Computed values

We ran rev-vdW-DF2 on gaseous Ni(C6H14PSe2)2 (C6H14PSe2 has SMILES CC(C)P(=[Se])([Se-])C(C)C) (from the crystal with space group P21/c, 2 formula units per primitive cell) and found that its lowest ω_harm is 5 1/cm. When gaseous C9H18N3O6Sb (SMILES CN(C)C(=O)[O][Sb]([O]C(=O)N(C)C)[O]C(=O)N(C)C) (from the crystal with space group P21/c, 4 formula units per primitive cell) is calculated with rev-vdW-DF2, the lowest ω_harm is 25 1/cm.